Computed values

splitting of surface-bound SiHCl₃ into adsorbed SiCl₃ and one hydrogen adatom on the silicon-terminated (112) face of tetragonal WSi₂ precovered with 12.9 oxygen atoms per square nanometer, 1.24 nm² cell / rev-vdW-DF2 (remark: the surface itself rearranges; may include a further rebuilding of the surface) / Si-H distance in the transition state (breaking bond) 2.15 Å / magnitude of the transition state's imaginary frequency (rigid slab) 706 cm-1 / net Bader charge on the adsorbate in the transition state -0.68 e / zero-point correction to the forward barrier -0.10 eV
SiH₄* → SiH₃* + H* on CoSi(100) (Co/Si-terminated) with 3.2 nm⁻² of preadsorbed N,N'-dimethylacetamidinate, 1.56 nm² cell, Me-amd: N,N'-dimethylacetamidinate / rev-vdW-DF2 (remark: the layer has a lower arrangement that the search missed) / Si-H distance in the transition state (breaking bond) 2.52 Å / magnitude of the transition state's imaginary frequency (rigid slab) 341 cm-1 / net Bader charge on the adsorbate in the transition state -0.31 e / zero-point correction to the forward barrier -0.06 eV